formula  space group  system  method  result
U2O2Cl5(010) slab  Cmmm  half a layer of Cl termination above 2 Cl  r2SCAN  outward relaxation of surface Cl atoms relative to the slab center 0.00 Å
Fe2TiGa(110) slab  Fm-3m  Fe2TiGa termination above Fe2TiGa  r2SCAN  outward relaxation of surface Fe atoms relative to the slab center -0.14 Å; outward relaxation of surface Ti atoms relative to the slab center 0.01 Å; outward relaxation of surface Ga atoms relative to the slab center 0.04 Å